DFT results

Task: estimate the HSE06 on r²SCAN geometries result for a Zn atom (bonded to 4 O at 1.93 to 2.02 Å) in amorphous gallium-zinc oxide (1:2 Ga:Zn) (quenched sample no. 1, free of defects) (remark: such values missed their lab check; a learned potential made the glass).
Answer: quadrupole coupling C_Q of ⁶⁷Zn 16.2 MHz

Q: What does HSE06 on r²SCAN geometries give for an O atom (bonded to 2 In and 1 Zn; 1.74 Å from the defect) at interstitial H (charge +1; as a hydroxyl; nearest metals Zn at 2.4 Å, Zn at 2.5 Å, In at 2.6 Å, Ga at 2.9 Å and In at 3.0 Å) in non-crystalline InGaZnO4 formed by cooling at 3 kelvin per picosecond (remark: such values missed their lab check; a learned potential made the glass; includes a lasting rearrangement of the glass)?
A: The quadrupole coupling C_Q of ¹⁷O is 4.59 MHz.

Task: estimate the r²SCAN result for brittle cleavage along a (110) sheet of Ge solutes occupying Si lattice sites in cubic Si (Fd-3m, No. 227) (Γ_Ge = 1.19 nm⁻² (1 per 4 primitive 2D cells), cell charge q = 0, cut between atomic planes spaced by 1.92 Å, post-cleavage state with Ge on the geometry-optimized surface).
Answer: work function (of the face with Ge) 5.13 eV

Task: estimate the HISS result for Re on Ga's site in wurtzite GaN (P63mc) (net spin 2 μB at charge +2 and 1 μB at charge +1) (remark: such barriers missed their lab check, and real ones can be far lower).
Answer: Marcus capture barrier (electron capture at charge +2) 0.51 eV, classical capture barrier from the configuration-coordinate curves (hole capture at charge +1) 1.16 eV and Marcus capture barrier (hole capture at charge +1) 1.10 eV

Task: estimate the r²SCAN result for La-substituted wurtzite Al0.75Sc0.25N (12.5% cation-site substitution) (zero stress, one Al30Sc12La6N48 SQS supercell, coherent switching path through the planar layered-hexagonal structure) (remark: the same calculation in r2SCAN+rVV10 missed its lab check; real films switch at far lower fields).
Answer: intrinsic coercive field from the path's steepest slope (forward) 23.3 MV/cm and intrinsic coercive field from the path's steepest slope (backward) 26.7 MV/cm

Task: estimate the RPBE ΔSCF on r²SCAN+rVV10 geometries result for a C atom (bonded to H and 2 C, and to Mo of the surface; C-C 1.45 Å, C-surface Mo 2.20 Å; one of 3 alike) of intact adsorbed aniline on clean Mo(110) surface (adsorbate coverage of 0.89 per nm²) (remark: its lab check passed, but had no case like this).
Answer: core-level C 1s binding energy (from the Fermi level, calibrated to one measured line) 284.29 eV

Q: What does PBEsol give for rutile TiO2 with 2 Ti replaced by Pb and 2 oxygen vacancies in a supercell of 8 formula units (lowest-energy configuration found, relaxed to zero stress, space group Cm) (remark: not checked against measurements; the rutile cell is probably only metastable; the rutile cell is partly reconstructed)?
A: The lowest zone-center optical phonon (22-atom cell, no LO-TO splitting) is 29 cm-1 and the highest zone-center optical phonon (22-atom cell, no LO-TO splitting) is 823 cm-1.

Q: What does r²SCAN give for an In atom (neighbours O at 2.11, 2.18, 2.18, 2.39, 2.40 and 2.44 Å; nearest metal Zn at 3.06 Å; 2.57 Å from the defect) at an O vacancy (charge +2; the missing O was bonded to 2 In, 1 Ga and 1 Zn; nearest metals Ga at 2.1 Å, Zn at 2.4 Å, In at 2.4 Å, In at 2.6 Å and Ga at 3.2 Å) in amorphous 2:1:2 indium-gallium-zinc oxide (remark: such values missed their lab check, which had only other elements; a learned potential made the glass)?
A: The quadrupole coupling C_Q of ¹¹⁵In is -270 MHz and the field-gradient asymmetry η is 0.70.

Q: What does ωB97X-D3(BJ) give for the product complex for the gas-phase ligand-exchange reaction InCl3 + AlH(CH3)2 → InHCl2 + Al(CH3)2Cl (spin singlet)?
A: The Al-Cl distance (bond that the reaction forms) is 2.31 Å and the Al-Cl Mayer bond order (bond that the reaction forms) is 0.63.

Q: What does PBEsol ΔSCF on r²SCAN+rVV10 geometries give for a surface O atom (bonded to H and Al, and to Si of the adsorbate; donating 2 H bonds to O; 0.3 Å above the adsorbate-free surface's top heavy atom) beside intact adsorbed SiH2Cl2 on hydroxylated α-Al2O3(0001), with 15.3 bridging OH per nm² (coverage 0.73 per nm²) (remark: its lab check passed, but had no case like this; a bond of the surface opens)?
A: The core-level O 1s binding energy (from the vacuum level of the adsorbate-free surface, calibrated to one measured line) is 536.98 eV and the core-level O 1s binding-energy shift (relative to the substrate's own line) is 2.63 eV.

Q: What does r²SCAN give for an O atom (bonded to 2 In, 1 Ga and 1 Zn; 3.27 Å from the defect) at an O vacancy holding one H (charge +1; as H on metal; the missing O was bonded to 4 In; nearest metals In at 1.9 Å, In at 2.3 Å, In at 2.3 Å, In at 2.4 Å and In at 3.8 Å) in amorphous In-Ga-Zn oxide (In:Ga:Zn = 5:1:6) (remark: such values missed their lab check; a learned potential made the glass; the sign means little, as η is near 1)?
A: The quadrupole coupling C_Q of ¹⁷O is 2.49 MHz and the field-gradient asymmetry η is 0.91.

Task: estimate the HSE06 + Boltzmann transport with a constant relaxation time result for D022 Al3Nb (I4/mmm, No. 139) (crystal structure from r2SCAN) (remark: the same calculation in r2SCAN missed its lab check on Hall coefficients for a constant mean free path; the mean Hall coefficient's sign depends on the scattering that is assumed).
Answer: ordinary weak-field Hall coefficient at 295 K (negative if electron-like) (field along a) -86.3 ×10⁻¹⁰ m³/C, ordinary weak-field Hall coefficient at 295 K (negative if electron-like) (field along c) 51.9 ×10⁻¹⁰ m³/C and ordinary weak-field Hall coefficient at 295 K (negative if electron-like) (averaged over directions) -40.2 ×10⁻¹⁰ m³/C

Q: What does LC-ωPBE-D3(BJ)/SMD//B3LYP-D4 give for the aqueous reaction with reactants HF and InCl2(PH2)(H2O) and products PH3 and InFCl2(H2O) (un-ionized molecules at 1 M in pure water, without explicit solvation) (remark: checked against only a few measurements; the continuum hydrates HF too weakly)?
A: The Gibbs energy of reaction at 25 °C is -9.6 kJ/mol.

Task: estimate the HSE06 on r²SCAN geometries result for an O atom (bonded to 1 In, 1 Ga and 1 Zn at 1.81 to 2.15 Å) in amorphous 2:2:1 indium-gallium-zinc oxide (quenched sample no. 3, free of defects) (remark: such values missed their lab check; a learned potential made the glass).
Answer: quadrupole coupling C_Q of ¹⁷O 6.05 MHz

Task: estimate the ωB97X-D3(BJ) result for gaseous Si(nBu)F3⁻ (doublet, anion of: butyltrifluorosilane) (remark: the ion is at best metastable).
Answer: Hirshfeld charge on the Si atom 0.19 e, Hirshfeld charge on the butyl ligand -0.29 e, least positive Hirshfeld charge on one F atom -0.31 e, most positive Hirshfeld charge on one F atom -0.28 e, Hirshfeld spin population on the Si atom 0.66 and Hirshfeld spin population on the butyl ligand 0.10

Q: What does PBEsol on HSE06 geometries give for Fe on Si's site in β-Si3N4 (P63/m) (charge 0, spin 2, about Cs symmetry, nucleus: N with 3 Si at 1.73 to 1.74 Å, 4.45 Å from the atom with the most spin) (remark: the ground state is unsure)?
A: The isotropic ¹⁴N hyperfine coupling a is -0.04 MHz, the axial ¹⁴N hyperfine coupling b (A∥ = a + 2b) is -0.16 MHz, the quadrupole coupling eQVzz/h of ¹⁴N is -2.04 MHz and the net spin on the atom (in its Voronoi cell) is -0.012 electrons.

Q: What does PBEsol give for rutile TiO2 with 2 Al for Ti and 1 O vacancy in 8 formula units (lowest arrangement found, (001) film at 0% biaxial strain, space group Cm, the ideal rutile cell's axes a ≤ b) (remark: not checked against measurements; undoped rutile TiO2 comes out much too soft; includes local shifts around the defects)?
A: The mean polar displacement of Ti along a is 0.043 Å, the mean polar displacement of Ti along b is 0.043 Å, the mean polar displacement of Ti along c is 0.045 Å and the ionic polarization from formal charges is 13.7 μC/cm².

Q: What does binary-encounter-Bethe (BEB) theory on Hartree-Fock orbitals with an ωB97M-V threshold give for gaseous RhCp(thf) (name: (cyclopentadienyl)(tetrahydrofuran)rhodium) (remark: not checked against measurements; Hartree-Fock's electronic state may differ from DFT's)?
A: The total electron-impact ionization cross section at 50 eV is 27.1 Å², the total electron-impact ionization cross section at 70 eV is 28.8 Å², the total electron-impact ionization cross section at 100 eV is 28.2 Å², the total electron-impact ionization cross section at 200 eV is 22.7 Å², the total electron-impact ionization cross section at 500 eV is 13.5 Å² and the total electron-impact ionization cross section at 1000 eV is 8.24 Å².

Q: What does r²SCAN-D4//ωB97X-D3(BJ) give for the gas-phase dissociative ionization e⁻ + Si(NEt2)(OMe)3 → Si(NEt2)(OMe)2 + OCH3⁺ (rearranged) + 2 e⁻ (remark: not checked against measurements)?
A: The thermochemical threshold energy at 0 K is 12.33 eV.

Q: What does LAK on r²SCAN geometries give for the intrinsic Frank partial in cubic InAs (F-43m, No. 216) (1/3⟨111⟩ partial dislocation, line along ⟨110⟩, fault in the (111) plane, core configuration of lowest energy found, periodic dipoles with 16 Å between cores) (remark: not checked against measurements; the cell has little or no gap, so it may not be converged; a split core, whose energy depends on the cell)?
A: The line energy (core, elastic and stacking fault parts, mean of the As and In cores) is 0.748 eV/Å.

Q: What does optB88-vdW on rev-vdW-DF2 geometries give for an ordered monolayer of the phosphonic acid C12H27O3P (R-PO(OH)2 → RPO3* + H2, R = dodecyl) on bare Ta(110) surface (5.21 molecules/nm², 2 per cell) (remark: not checked against measurements; noisy by about 0.05 eV)?
A: The work function of the uncoated surface is 4.99 eV.

Q: What does harmonic transition-state theory on RPBE//rev-vdW-DF2 give for the reaction CH4* → CH3* + H* on Al/Ni-terminated NiAl(110) precovered with 12.8 Al per nm² (0.94 nm² cell)?
A: The log10 of the forward rate constant in s⁻¹ (200 °C) is -6.1, the log10 of the forward rate constant in s⁻¹ (300 °C) is -3.3, the log10 of the forward rate constant in s⁻¹ (400 °C) is -1.3 and the log10 of the reaction probability per collision from the gas (300 °C) is -15.8.

Q: What does r²SCAN ΔSCF on r²SCAN+rVV10 geometries give for a Hf atom (in Cl3Hf; bonded to 3 Cl, and to 2 N of the surface) of the adsorbed product of the step N-H* + HfCl4 → N-HfCl3* + HCl on NH2/H-terminated AlN(10-10) (one NH2 on each top-layer Al, one H on each top-layer N) (adsorbate coverage of 1.08 per nm²) (remark: its lab check passed, but had no case like this; its calibration, in a metal, may not carry over; the product may have lower forms; less sure for a transition metal in a compound)?
A: The core-level Hf 4f7/2 binding energy (from the vacuum level of the adsorbate-free surface, calibrated to one measured line) is 20.57 eV.

Q: What does PW6B95-D3(BJ)//ωB97X-D3(BJ) give for the encounter complex of Si(OCH3)3(CH2CH2CH3) and Si(OH)(OSiH3)3 on the gas-phase pathway to Si(OCH3)2(CH2CH2CH3)(OSi(OSiH3)3) and CH3OH (singlet; second reactant: a molecular model of a lone silanol; surface modeled: silica) (remark: not checked against measurements)?
A: The enthalpy at 298 K relative to the separated reactants is -55.5 kJ/mol.